Simulation summary

At the r2SCAN+U level, Cs3MnSiO5 (space group Pmc2_1, No. 26) shows a magnetic moment per atom of 0.0 μB per atom.

At the r²SCAN level, Y6CoInSi (space group Immm, No. 71) shows a magnetic moment per atom of 0.0 μB per atom.

At the r²SCAN level, CdRu2O4 (space group I4_1/amd, No. 141) shows a magnetic moment per atom of 0.3 μB per atom.

At the r2SCAN+rVV10 level, U3BiN (space group Pm-3m) shows a magnetic moment per atom of 2.1 μB per atom.

According to HSE06+D3, ZnGa2SiSb4 (space group I-4, No. 82) has a magnetic moment per atom of 0.0 μB per atom.

At the r2SCAN+rVV10 level, Sc2CF2 (space group P-3m1, No. 164) shows a magnetic moment per atom of 0.0 μB per atom.

At the r2SCAN+U level, V5F12 (space group P2, No. 3) (remark: the magnetic order is undecided) shows a magnetic moment per atom of 0.0 μB per atom.

At the r2SCAN+rVV10 level, Mg2MnC2 (space group P-3m1, No. 164) shows a magnetic moment per atom of 0.4 μB per atom.

At the PBE level, K4SnSe4 (space group P-421c) shows a magnetic moment per atom of 0.0 μB per atom.

At the r2SCAN+U level, Mn4VO5 (space group P2_1/m, No. 11) shows a magnetic moment per atom of 0.0 μB per atom.

At the r2SCAN+rVV10 level, Cs2(OH)Br (space group P21/m) shows a magnetic moment per atom of 0.0 μB per atom.

At the r2SCAN+rVV10 level, Ba3InO3N (space group R3m) shows a magnetic moment per atom of 0.0 μB per atom.